Computed values

Calculations on Ga3PAsSb [P3m1] (on the lattice of Al3PAsSb) with LDA yield a mean distance to the nearest neighbour of 2.432 Å and a mean distance from the Ga site to its 4 nearest neighbours of 2.488 Å.